Computed values

Q: What does r2SCAN ΔSCF on r2SCAN+rVV10 geometries give for a surface Hf atom (bonded to 6 O, and to O of the adsorbate; 3.3 Å below the adsorbate-free surface's top heavy atom) beside intact adsorbed Co(CO)3(NO) on non-crystalline HfO2 carrying 6.7 OH per nm² of surface (at a coverage of 0.84/nm²) (remark: its lab check passed, but had no case like this; one small patch, and a learned potential made the glass; less sure, as electrons probably drifted into a level that the hole pulls down; less sure for a transition metal in a compound)?
A: The Hf 4f7/2 binding energy shift relative to the substrate peak is 0.31 eV and the final-state component of the Hf 4f7/2 CLS (referenced to the substrate line) is 0.10 eV.